According to r2SCAN with HSE06 band edges, Ge on the Ti site in TiGeO₄ (Cmmm, orthorhombic) (growth conditions most conducive to defect formation) has a formation energy with the Fermi level at midgap of 0.07 eV. At the r2SCAN+rVV10 with HSE06 band edges level, substitutional Ni on the As site in CsAsSe₂ (Pbca, orthorhombic) shows a zero-phonon line for electron capture in charge state 0 of 1.47 eV, a relaxation energy for electron capture in charge state 0 of 0.33 eV, an average vibrational quantum for electron capture by a centre of charge 0 of 15 meV, a lower limit on the Huang–Rhys factor for electron capture by a center of charge 0 of 21.5, a classical activation energy for non-radiative electron capture by a centre of charge 0 of 0.99 eV and a PL peak position for radiative electron capture by the 0 charge state of 1.14 eV.